Calculated properties

TiFeSb [P63mc] was studied in LDA, where its total magnetic moment per atom equals 0.26 μB per atom.
Within PBEsol+SOC, U2NiZnSn2 [P-6m2, hexagonal] (under biaxial strain of +1% in the (0001) plane) is found to have a total magnetic moment per atom of 0.75 μB per atom.
Within r2SCAN+rVV10, TiMnTe8 [P422, tetragonal] is found to have a total magnetic moment per atom of 0.36 μB per atom.
Within rVV10, C26H12Br4FeO2S12 [C2/c, monoclinic] is found to have a total magnetic moment per atom of 0.09 μB per atom.
Within GGA-PBEsol, FePdPt2Ni4 [P-4m2, tetragonal] is found to have a total magnetic moment per atom of 0.83 μB per atom.
hcp Ni [P6_3/mmc, hexagonal] (ε_[0001] = +1.5%, uniaxial) was studied in PBEsol+SOC, where its total magnetic moment per atom equals 0.62 μB per atom. As measured, unstrained Ni (fcc, Fm-3m) has a saturation moment per atom of 0.6 μB.
Within r²SCAN, Ni2Cu4Al [R3m] is found to have a total magnetic moment per atom of 0.08 μB per atom.
L12 Fe3Ga [Pm-3m, cubic] (moments aligned ↑↑↓) was studied in r²SCAN, where its total magnetic moment per atom equals 0.94 μB per atom.
Within GGA-PBEsol, Ni7Sn [Fm-3m, cubic] (remark: doubtful: a reported test of magnetic order or of stability may not show what is said of it) is found to have a total magnetic moment per atom of 0.30 μB per atom.
MnAl2TiO6 [R3, rhombohedral] (under biaxial strain of +0.5% in the (0001) plane) was studied in AM05 (remark: not the ground state), where its total magnetic moment per atom equals 0.50 μB per atom.
GdZrSb [I4/mmm] was studied in PBEsol+SOC, where its total magnetic moment per atom equals 2.48 μB per atom.
Within HSE, Mn4CoPtNi4 [P4/m] (remark: not the ground state) is found to have a total magnetic moment per atom of 2.04 μB per atom.
CoPt2In3 [P-3m1, trigonal] was studied in MS1, where its total magnetic moment per atom equals 0.30 μB per atom.
K3MoTe4 [I-43m, cubic] was studied in LAK, where its total magnetic moment per atom equals 0.12 μB per atom.
Within GGA-PBEsol, MnRhPd6 [Fmmm] is found to have a total magnetic moment per atom of 0.54 μB per atom.
Ni5Si [Cmmm] (+1.6% biaxial strain in the (001) plane) was studied in OFR2, where its total magnetic moment per atom equals 0.20 μB per atom.
ZrVNi2Ge4 [P4mm, tetragonal] (keeping the ZrTiNi2Ge4 lattice) was studied in GGA-PBEsol, where its total magnetic moment per atom equals 0.12 μB per atom.
Within r²SCAN, Fe2IrRh3Pt3 [Cm, monoclinic] ((010) biaxial strain, ε∥ = +1.5%, ε⊥ = 0) (remark: not the ground state) is found to have a total magnetic moment per atom of 0.97 μB per atom.
Within TASK, PrSCl [P4/nmm, tetragonal] (under +1.2% shear between [110] and [001]) is found to have a total magnetic moment per atom of 0.67 μB per atom.
Fe3B2 [P4/mbm] (at 3 GPa) was studied in TASK, where its total magnetic moment per atom equals 1.45 μB per atom.
Within GGA-PBEsol, Mg2MnPN4 [Fmm2, orthorhombic] is found to have a total magnetic moment per atom of 0.00 μB per atom.
MgNi5Sn [P4/mmm, tetragonal] (keeping the MgPd5Sn lattice) was studied in LAK, where its total magnetic moment per atom equals 0.24 μB per atom.
Within LDA, Ba3MnSb2O6 [P-3m1, trigonal] is found to have a total magnetic moment per atom of 0.37 μB per atom.
Ca2RhO4 [I4/mmm, tetragonal] was studied in GGA-PBEsol, where its total magnetic moment per atom equals 0.14 μB per atom.